Formula  Case  Method  Remark  Result
decomposition of adsorbed Al(C2H5)2 to adsorbed Al(C2H5) and adsorbed C2H5 on Al/Ir-terminated IrAl(110)  -  harmonic transition-state theory on optB88-vdW//rev-vdW-DF2  the same calculation in rev-vdW-DF2 missed its lab check on barriers  log10 kf(200 °C) in s⁻¹ 9.5; log10 kf(300 °C) in s⁻¹ 10.2; log10 kf(400 °C) in s⁻¹ 10.6; log10 of the reverse rate constant in s⁻¹ at 300 °C, per site at unit coverages 5.9
decomposition of adsorbed CH3C(CH)NC to adsorbed CH3CCH and adsorbed CN on Ni/Si-terminated NiSi(111)  -  harmonic transition-state theory on rev-vdW-DF2  this method missed its lab check on barriers; the surface itself rearranges  log10 kf(200 °C) in s⁻¹ 5.2; log10 kf(300 °C) in s⁻¹ 6.7; log10 kf(400 °C) in s⁻¹ 7.7
loss of one I atom from adsorbed SiIN(CH3)2 to the surface, forming SiN(CH3)2* and I*, on Si-terminated Mo3Si(110)  -  harmonic transition-state theory on r2SCAN+rVV10//rev-vdW-DF2  the same calculation in rev-vdW-DF2 missed its lab check on barriers  log10 kf(200 °C) in s⁻¹ 11.2; log10 kf(300 °C) in s⁻¹ 11.8; log10 kf(400 °C) in s⁻¹ 12.2; log10 of the reverse rate constant in s⁻¹ at 300 °C, per site at unit coverages 11.3
decomposition of adsorbed Rh(C2H5)Cl2 to adsorbed RhCl2 and adsorbed C2H5 on Al/Rh-terminated RhAl(110)  -  harmonic transition-state theory on optB88-vdW//rev-vdW-DF2  the same calculation in rev-vdW-DF2 missed its lab check on barriers  log10 kf(200 °C) in s⁻¹ 3.7; log10 kf(300 °C) in s⁻¹ 5.3; log10 kf(400 °C) in s⁻¹ 6.3; log10 of the reverse rate constant in s⁻¹ at 300 °C, per site at unit coverages 4.1
loss of one H atom from adsorbed Ni(CH2CHCH2) to the surface, forming Ni(CH2CHCH)* and H*, on Si-terminated NiSi2(111)  -  harmonic transition-state theory on r2SCAN+rVV10//rev-vdW-DF2  the same calculation in rev-vdW-DF2 missed its lab check on barriers; the barrier may be too low, as DFT didn't follow the whole path  log10 kf(200 °C) in s⁻¹ -7.0; log10 kf(300 °C) in s⁻¹ -3.5; log10 kf(400 °C) in s⁻¹ -1.0; log10 of the reverse rate constant in s⁻¹ at 300 °C, per site at unit coverages 3.5
COOH* → CO* + OH* on Si-terminated tetragonal MoSi2(112)  -  harmonic transition-state theory on rev-vdW-DF2  this method missed its lab check on barriers  log10 kf(200 °C) in s⁻¹ 6.8; log10 kf(300 °C) in s⁻¹ 8.1; log10 kf(400 °C) in s⁻¹ 9.0; log10 of the reverse rate constant in s⁻¹ at 300 °C, per site at unit coverages -0.6
the reaction cyclo[C(C(CH3)2)CHCHC(CH3)(O)CHCH]* + O* → cyclo[C(C(CH2)(CH3))CHCHC(CH3)(O)CHCH]* + OH* on Ru(10-11)  -  harmonic transition-state theory on r2SCAN+rVV10//rev-vdW-DF2  the same calculation in rev-vdW-DF2 missed its lab check on barriers  200 °C forward rate constant per site at unit coverages, log10(k/s⁻¹) -0.7; 300 °C forward rate constant per site at unit coverages, log10(k/s⁻¹) 1.8; 400 °C forward rate constant per site at unit coverages, log10(k/s⁻¹) 3.5; log10 of the reverse rate constant in s⁻¹ at 300 °C, per site at unit coverages 1.7
the reaction Al(Me-amd)I* → Al(Me-amd)* + I* on Al/Ni-terminated NiAl(110)  Me-amd: N,N'-dimethylacetamidinate  harmonic transition-state theory on optB88-vdW//rev-vdW-DF2  the same calculation in rev-vdW-DF2 missed its lab check on barriers; the saddle has no imaginary mode on a rigid slab  log10 kf(200 °C) in s⁻¹ 11.1; log10 kf(300 °C) in s⁻¹ 11.5; log10 kf(400 °C) in s⁻¹ 11.9; log10 of the reverse rate constant in s⁻¹ at 300 °C, per site at unit coverages 11.4
conversion of the SiCl2OC(CH3)(CHC(CH3)(O)) adsorbate to acetylacetonate and SiCl2 adspecies at the Si-terminated (011) face of IrSi (Miller indices for a unit cell with b < a < c)  acac: acetylacetonate  harmonic transition-state theory on optB88-vdW//rev-vdW-DF2  the same calculation in rev-vdW-DF2 missed its lab check on barriers  log10 kf(200 °C) in s⁻¹ 3.7; log10 kf(300 °C) in s⁻¹ 5.4; log10 kf(400 °C) in s⁻¹ 6.5; log10 of the reverse rate constant in s⁻¹ at 300 °C, per site at unit coverages 5.3
decomposition of adsorbed SiCl to Cl and Si adatoms over cobalt/silicon-terminated CoSi(100)  -  harmonic transition-state theory on RPBE//rev-vdW-DF2  -  log10 kf(200 °C) in s⁻¹ 11.7; log10 kf(300 °C) in s⁻¹ 11.8; log10 kf(400 °C) in s⁻¹ 11.9; log10 of the reverse rate constant in s⁻¹ at 300 °C, per site at unit coverages 11.5
step in which adsorbed Al(CH3)3Cl and adsorbed Ta(CH3)3Cl react to give adsorbed Ta(CH3)4Cl and adsorbed Al(CH3)2Cl on Al-terminated Al3Ta(110)  -  harmonic transition-state theory on RPBE//rev-vdW-DF2  only an estimate, as no saddle converged  200 °C forward rate constant per site at unit coverages, log10(k/s⁻¹) -5.7; 300 °C forward rate constant per site at unit coverages, log10(k/s⁻¹) -2.7; 400 °C forward rate constant per site at unit coverages, log10(k/s⁻¹) -0.7; log10 of the reverse rate constant in s⁻¹ at 300 °C, per site at unit coverages 7.0
the reaction SiCl2N(CH3)2* → N(CH3)2* + SiCl2* on Si-terminated CoSi2(111)  -  harmonic transition-state theory on rev-vdW-DF2  this method missed its lab check on barriers  log10 kf(200 °C) in s⁻¹ 5.3; log10 kf(300 °C) in s⁻¹ 6.7; log10 kf(400 °C) in s⁻¹ 7.7; log10 of the reverse rate constant in s⁻¹ at 300 °C, per site at unit coverages 9.5
reaction Rh(C2H4)(Cp)* → Rh(C2H4)* + (Cp)* on Rh(111)  -  harmonic transition-state theory on r2SCAN+rVV10//rev-vdW-DF2  the same calculation in rev-vdW-DF2 missed its lab check on barriers; DFT didn't follow the whole path; the slab's lower magnetic state isn't used  log10 kf(200 °C) in s⁻¹ 11.9; log10 kf(300 °C) in s⁻¹ 12.1; log10 kf(400 °C) in s⁻¹ 12.2; log10 of the reverse rate constant in s⁻¹ at 300 °C, per site at unit coverages 8.9
reaction TiBr4* → TiBr3* + Br* on Si-terminated C54-TiSi2(111) precovered with 8.8 Br per nm²  1.36 nm² cell  harmonic transition-state theory on rev-vdW-DF2  this method missed its lab check on clean surfaces' barriers; the surface itself rearranges; it may split as it lands; the layer has a lower arrangement that the search missed; the barrier may be too high, as the path starts above the reactants' lowest state; the layer rearranges into a higher form than its reference, and a lower one may exist; the search may have missed a lower arrangement of the layer; may include a further rebuilding of the surface; the layer is metastable; DFT didn't follow the whole path; may be too fast, as any rise to the separated fragments isn't counted  log10 kf(200 °C) in s⁻¹ -16.5; log10 kf(300 °C) in s⁻¹ -11.6; log10 kf(400 °C) in s⁻¹ -8.1
CH3CH(CH3)NC(CH3)NC(CH2)CH3 + O → CH3CH(CH2)NC(CH3)NC(CH2)CH3 + OH reaction with all species adsorbed on Cu(111)  -  harmonic transition-state theory on RPBE//rev-vdW-DF2  -  200 °C forward rate constant per site at unit coverages, log10(k/s⁻¹) -1.3; 300 °C forward rate constant per site at unit coverages, log10(k/s⁻¹) 1.0; 400 °C forward rate constant per site at unit coverages, log10(k/s⁻¹) 2.6; log10 of the reverse rate constant in s⁻¹ at 300 °C, per site at unit coverages 3.9
loss of one I atom from adsorbed AlI2 to the surface, forming AlI* and I*, on Al-terminated Al3Ti(110)  -  harmonic transition-state theory on optB88-vdW//rev-vdW-DF2  the same calculation in rev-vdW-DF2 missed its lab check on barriers  log10 kf(200 °C) in s⁻¹ 9.9; log10 kf(300 °C) in s⁻¹ 10.3; log10 kf(400 °C) in s⁻¹ 10.6; log10 of the reverse rate constant in s⁻¹ at 300 °C, per site at unit coverages 12.7